low-density non-crystalline InGaZnO4 (mass density 5.53 g/cm³), O atom (bonded to 3 In and 1 Zn at 2.09 to 2.16 Å), melt-quench model no. 3, without defects
functional: r2SCAN with semicore states
remark: such values missed their lab check; a learned potential made the glass
¹⁷O quadrupole coupling constant (C_Q): -2.87 MHz